Computed values

Q: What does DFT-HSE06 give for Ba2MnSnSe5 in Cmc21?
A: The calculated E_gap is 0.19 eV.

Task: estimate the DFT-HSE06 result for BaWS4 in P21/c.
Answer: calculated E_gap 2.56 eV

Q: What does DFT-HSE06 give for NiSi3P2 in P1?
A: The calculated E_gap is 0.00 eV.

Q: What does DFT-r2SCAN give for Ta3W6Mo in P21/m?
A: The calculated E_gap is 0.00 eV.